Calculated properties

formula	symmetry	system	functional	remark	result
BaIn₂Po₄	#97	-	DFT (PBEsol)	-	mean atomic volume 38.2 Å3/atom
CsRbO	#160	-	DFT (PBEsol)	doubtful	static dielectric constant 9.7
La2Pd4AgSi3	P-4m2	Sb substituting for Si (4-fold site), 1 in 12	BEEF-vdW	-	substitution energy -0.71 eV
Mg3VRh4	P4/mmm	neutral Mg vacancy (8-fold site), 32-atom cell	DFT (r2SCAN)	-	mean radial displacement of the defect's first coordination shell (positive outward) -0.118 angstrom; largest host-atom relaxation distance 0.118 angstrom